When Pd8Sn2Te (#139) is calculated with r²SCAN, the R at λ = 450 nm is 54 %, the R at λ = 550 nm is 59 %, the R at λ = 633 nm is 64 % and the R at λ = 650 nm is 64 %. When La4RhIrSe2 (#10) is calculated with r2SCAN+rVV10, the R at λ = 450 nm is 42 %, the R at λ = 550 nm is 37 %, the R at λ = 633 nm is 34 % and the R at λ = 650 nm is 33 %. When YSc5Ru4 (#123) is calculated with r²SCAN, the R at λ = 450 nm is 42 %, the R at λ = 550 nm is 44 %, the R at λ = 633 nm is 40 % and the R at λ = 650 nm is 41 %. We ran r²SCAN on Cu4Au3Ga (#71) and found that its R at λ = 450 nm is 54 %, its R at λ = 550 nm is 62 %, its R at λ = 633 nm is 74 % and its R at λ = 650 nm is 77 %. We ran r²SCAN on YMg2Zn10 (#69) and found that its R at λ = 450 nm is 71 %, its R at λ = 550 nm is 71 %, its R at λ = 633 nm is 70 % and its R at λ = 650 nm is 70 %. When Sc6IrPd5 (Cmmm) is calculated with r²SCAN, the R at λ = 450 nm is 25 %, the R at λ = 550 nm is 41 %, the R at λ = 633 nm is 55 % and the R at λ = 650 nm is 58 %. We ran r2SCAN+rVV10 on ordered CuGe0.5Si0.5Te2 (#42) and found that its R at λ = 450 nm is 41 %, its R at λ = 550 nm is 37 %, its R at λ = 633 nm is 36 % and its R at λ = 650 nm is 36 %. We ran r²SCAN on VRh6Pt (#123) and found that its R at λ = 450 nm is 76 %, its R at λ = 550 nm is 79 %, its R at λ = 633 nm is 79 % and its R at λ = 650 nm is 79 %. When La4MgAl2 (R-3m) is calculated with r²SCAN, the R at λ = 450 nm is 60 %, the R at λ = 550 nm is 56 %, the R at λ = 633 nm is 54 % and the R at λ = 650 nm is 54 %. We ran r²SCAN on Pd3Cu3Zn2 (#47) and found that its R at λ = 450 nm is 59 %, its R at λ = 550 nm is 62 %, its R at λ = 633 nm is 63 % and its R at λ = 650 nm is 64 %. We ran r²SCAN on BaRhGa6 (#123) and found that its R at λ = 450 nm is 50 %, its R at λ = 550 nm is 56 %, its R at λ = 633 nm is 62 % and its R at λ = 650 nm is 63 %. We ran r²SCAN on Mg2ZrIn3 (Cmmm) and found that its R at λ = 450 nm is 61 %, its R at λ = 550 nm is 61 %, its R at λ = 633 nm is 60 % and its R at λ = 650 nm is 60 %. When LaPtAuIn (#216) is calculated with r²SCAN, the R at λ = 450 nm is 36 %, the R at λ = 550 nm is 53 %, the R at λ = 633 nm is 71 % and the R at λ = 650 nm is 74 %. We ran r²SCAN on SrPd2In (#51) and found that its R at λ = 450 nm is 53 %, its R at λ = 550 nm is 58 %, its R at λ = 633 nm is 62 % and its R at λ = 650 nm is 62 %. We ran r²SCAN on Hf2Pt3Au (#99) and found that its R at λ = 450 nm is 44 %, its R at λ = 550 nm is 37 %, its R at λ = 633 nm is 33 % and its R at λ = 650 nm is 33 %. We ran r²SCAN on TmAu3Al7 (#167) and found that its R at λ = 450 nm is 59 %, its R at λ = 550 nm is 58 %, its R at λ = 633 nm is 58 % and its R at λ = 650 nm is 58 %. When HfZr2P2 (#127) is calculated with r²SCAN, the R at λ = 450 nm is 46 %, the R at λ = 550 nm is 44 %, the R at λ = 633 nm is 51 % and the R at λ = 650 nm is 53 %. When CaNbRh2 (#123) is calculated with r²SCAN, the R at λ = 450 nm is 51 %, the R at λ = 550 nm is 52 %, the R at λ = 633 nm is 47 % and the R at λ = 650 nm is 47 %. When Y3Rh2PtZn3 (#189) is calculated with r²SCAN, the R at λ = 450 nm is 54 %, the R at λ = 550 nm is 56 %, the R at λ = 633 nm is 57 % and the R at λ = 650 nm is 57 %. When Th4GeTe4 (C2/m) is calculated with r2SCAN+rVV10, the R at λ = 450 nm is 31 %, the R at λ = 550 nm is 26 %, the R at λ = 633 nm is 23 % and the R at λ = 650 nm is 21 %. When NbPd5Al (#123) is calculated with r²SCAN, the R at λ = 450 nm is 62 %, the R at λ = 550 nm is 65 %, the R at λ = 633 nm is 58 % and the R at λ = 650 nm is 58 %. When WFeRh2 (I4/mmm) is calculated with r²SCAN, the R at λ = 450 nm is 60 %, the R at λ = 550 nm is 62 %, the R at λ = 633 nm is 61 % and the R at λ = 650 nm is 61 %. When YMn2P2 (#139) is calculated with r²SCAN, the R at λ = 450 nm is 46 %, the R at λ = 550 nm is 47 %, the R at λ = 633 nm is 48 % and the R at λ = 650 nm is 49 %. We ran r²SCAN on LaPdPtAl (#160) and found that its R at λ = 450 nm is 48 %, its R at λ = 550 nm is 46 %, its R at λ = 633 nm is 59 % and its R at λ = 650 nm is 59 %.